{"formula": "Cl on O's site in amorphous In-Ga-Zn oxide (In:Ga:Zn = 2:2:1)", "case": "at an O site originally bonded to In at 2.21 Å, In at 2.23 Å, In at 2.29 Å, In at 2.44 Å", "xc": "DFT-r2SCAN", "remark": "a learned potential made the glass; not checked against measurements; one site in one model; in a larger cell the conduction band may take its electrons", "transition level below conduction band (+1/-1) [eV]": -0.84}
{"formula": "F-terminated α-Al2O3(0001) (15.3 F/nm²)", "case": "reaction Al* + 3 F* + 2 CH3CN(g) → Al vacancy + AlF3(CH3CN)2(g) at a top Al atom (originally bonded to 3 O and 3 F), 1.37 nm² cell", "xc": "ωB97M-V//r2SCAN+rVV10", "remark": "not checked against measurements", "overall reaction energy per atom removed [eV]": 2.85}
{"formula": "diamond (C)", "case": "C self-interstitial paired with H at an interstitial site, charge -1, Cs symmetry, local vibrational mode: the 2nd highest of 7 found about its light atoms", "xc": "DFT-r2SCAN", "share of the mode's kinetic energy (on a C 1.31 Å from the defect's C)": 0.53, "share of the mode's kinetic energy (on the defect's C)": 0.35, "share of the mode's kinetic energy (on the defect's H)": 0.10, "share of the mode's kinetic energy (on a nearby C)": 0.02, "angle of the motion from a ⟨100⟩ direction (for the defect's C) [degrees]": 4}
{"formula": "OZn", "case": "Br atom occupying an O lattice site, charge +1, atom: O with 4 Zn at 1.93 to 1.98 Å, 3.3 Å from the defect", "xc": "DFT-r2SCAN", "Bader charge of O (ground state) [e]": -1.27, "change in the Bader charge of O (from the perfect crystal) [e]": 0.00}